DFT results

Within PET-MAD, by classical dynamics, Mo3C2 (R-3c) (temperature: 1600) is found to have a mean linear thermal expansion from 300 K to 1600 K in dynamics under a universal potential of 8.8 10⁻⁶/K.

MgV47N24 (Cm) was studied in r2SCAN meta-GGA, where its volume equals 10.4 Å³ per atom.

Within PBE0, Zr7Re(P2O7)8 (P-1) is found to have a calculated band gap of 4.36 eV.

Tb3Fe2Ni7 (R-3m) was studied in r2SCAN meta-GGA, where its volume equals 14.5 Å³ per atom.

Within r2SCAN meta-GGA, Hf2MoPd (P4/mmm) is found to have a net moment of 0.00 μB per atom.

Within r2SCAN+U, BaCo2(PO4)2 (P-3) is found to have a density of 3.69 g/cm³ and an energy above competing phases of 24 meV/atom.

the (20-21) PrAg2Al3 surface (P6/mmm) was studied in r2SCAN meta-GGA, where its surface energy equals 1.18 J/m².

AlGeTe3 (P-31m) was studied in a search for surface states (r2SCAN), where its calculated reach of empty surface states into the gap equals 0.00 eV, its calculated reach of filled surface states into the gap equals 0.00 eV and its calculated part of the gap that surface states fill equals 0.00 eV.

Within r2SCAN meta-GGA, the (01-18) Zr3NbC2N2 surface (R-3m) is found to have a work function of 3.03 eV.

Within the study of a defect (r2SCAN+rVV10, against HSE06's band edges), Fe on Cd's site in Cd3Te2S (P3m1) is found to have a defect's formation energy in mid-gap, under the growth that favours it of 0.46 eV and a defect's formation energy in mid-gap on its cheapest site, under the growth that favours it of 0.46 eV.

Within vdW-DF3-opt2, AsTeS2 (P1) is found to have a net moment of 0.00 μB per atom.

SrAg9Ga2 (I4_1/amd) was studied in r2SCAN meta-GGA, where its volume equals 19.2 Å³ per atom.

Within r2SCAN+U, the (001) surface of Sr3Fe2O5 (Immm) (remark: with the H2O split) is found to have an adsorption energy of H2O on a metal or metalloid ion of -1.27 eV and an adsorption energy of CO on a metal or metalloid ion less that of H2O of 0.96 eV.

Within r2SCAN+rVV10, the (211) Gd3GaO surface (Pm-3m) is found to have a surface energy of 1.34 J/m².

Within r2SCAN meta-GGA, ThCr2Si2-type PrCo2P2 is found to have a bulk modulus of 112 GPa.

Within the study of adsorption in BEEF-vdW (on RPBE's structures), the (001) Ta3Mo3N4 surface (P4mm) is found to have a spread of the adsorption energy of CO over BEEF-vdW's ensemble of 0.14 eV.

Within r2SCAN meta-GGA, α-anhydrous beryllium sulfate is found to have a density of 2.50 g/cm³, an energy above competing phases of -185 meV/atom and a cohesive energy of 5.00 eV/atom. When BeSO4 (I-4) is measured, the density is 2.43 g/cm³.

Within r2SCAN+rVV10, Mg3Pd4In2 (R-3m) is found to have an energy of formation of -0.61 eV per atom.

Ag2MoBr6 (R-3) was studied in r2SCAN+rVV10, where its bulk modulus equals 23 GPa.

Within r2SCAN meta-GGA, Fe6Co (R-3m) is found to have an energy of formation of -0.07 eV per atom.

Within HSE06 with spin-orbit coupling where it matters, at 300 K, YCuTe2 (P2/m) is found to have a density-of-states mass of the holes in HSE06 of 0.31 mₑ.

Within r2SCAN+rVV10, the (100) CdUF6 surface (Fm-3m) (remark: may be polar) is found to have a surface energy of 0.84 J/m².

The (111) surface plane of zinc aluminum sulfide (ZnAl2S4) (Fd-3m) was studied in r2SCAN meta-GGA, where its surface energy equals 0.72 J/m².

The (131) surface of Ca5ZnO6 (C2/m) was studied in r2SCAN meta-GGA, where its surface energy equals 0.74 J/m².

CsBiSiS4 (P2_1/c) was studied in r2SCAN, without spin-orbit coupling, over all directions, where its mean electron mass equals 1.51 electron masses.

MgHg2Se2S (Cmc2_1) was studied in HSE06 hybrid DFT, where its calculated least direct gap equals 1.28 eV and its calculated band gap with spin-orbit coupling equals 1.21 eV.

Pd4AlSb (Pnma) was studied in r2SCAN meta-GGA, where its calculated band gap equals 0.00 eV.

Within r2SCAN+rVV10, In16Nb15ReO48 (R3) is found to have a density of 5.33 g/cm³, an energy above competing phases of 124 meV/atom, a cohesive energy of 5.86 eV/atom and a states at Fermi level of 0.05 per eV per atom.

FeCr8Mo7F48 (R-3) was studied in r2SCAN+U, where its shear modulus equals 32 GPa and its Young's modulus equals 72 GPa.

Within r2SCAN meta-GGA, CaCdTi2O6 (R3) is found to have a volume of 12.0 Å³ per atom.

Within r2SCAN+rVV10, the (100) Tl2Ag2GeTe4 surface (Fmm2) is found to have a surface energy of 0.30 J/m².

Within r2SCAN+rVV10, zinc indium telluride (ZnIn2Te4) (I-4) is found to have a volume of 33.4 Å³ per atom.